{"compound": "trigonal Ge2In2O5", "space_group": "P-3m1", "method": "rev-vdW-DF2", "formation energy [eV per atom]": -1.22}
{"compound": "HCdOCl", "space_group": "P63mc", "system": "+1.2% uniaxial strain along [11-20]", "method": "PBE0@PBE", "calculated band gap [eV]": 4.59}
{"compound": "tetragonal TlCu2Se2", "space_group": "I4/mmm", "method": "BLYP", "calculated band gap [eV]": 0.00}
{"compound": "cubic AlNi2Ti", "space_group": "Fm-3m", "method": "DFT-r2SCAN", "remark": "without LO-TO splitting", "highest zone-center phonon [cm⁻¹]": 333}
{"compound": "hexagonal In2CdGeO6", "space_group": "P-6m2", "system": "at 15 GPa", "method": "DFT-PBE", "volume [Å³ per atom]": 12.3}
{"compound": "orthorhombic CoPdCsF5", "space_group": "Imma", "method": "DFT-r2SCAN", "magnetic moment [μB per atom]": 0.00}
{"compound": "LuFe5Al7", "space_group": "Imm2", "method": "DFT-PBE", "volume [Å³ per atom]": 14.2}
{"compound": "monoclinic Ti8Si5Ge3", "space_group": "Pm", "system": "+2% uniaxial strain along [010]", "method": "DFT-PBEsol", "density of states within about 0.4 eV of the Fermi level [states/eV per atom]": 0.694, "energy relative to the unstrained cell [meV/atom]": 2.603, "uniaxial stress, positive in tension [GPa]": 2.342}